DFT results

Formula & System & Method & Remark & Activation barrier with respect to the separately adsorbed reactants [eV] \\
\hline
step in which adsorbed CHC(O)CHCC(C)CC and adsorbed O react to give adsorbed CCC(C)CCHC(C)O and adsorbed OH on Ru(10$\bar{1}$1) & - & r²SCAN+rVV10//rev-vdW-DF2 & the same calculation in rev-vdW-DF2 missed its lab check & 1.79 \\
reaction Ir(acac)(CO)2* + O* → Ir(acac)(CO)* + CO2* on Ir(111) & acac: acetylacetonate & r²SCAN+rVV10//rev-vdW-DF2 & the same calculation in rev-vdW-DF2 missed its lab check; the saddle is only one stage's, and another may be higher; DFT didn't follow the whole path & 1.59 \\
step in which adsorbed MoO(OH) and adsorbed H react to give adsorbed MoO and adsorbed H$_{2}$O on Mo(111) & - & optB88-vdW//rev-vdW-DF2 & the same calculation in rev-vdW-DF2 missed its lab check; the saddle is only one stage's, and another may be higher; DFT didn't follow the whole path & 2.00 \\
step in which adsorbed CCHCHC and adsorbed O react to give adsorbed CCHCC and adsorbed OH on Rh(211) & - & RPBE//rev-vdW-DF2 & the barrier may be too low, as DFT didn't follow the whole path & 1.53 \\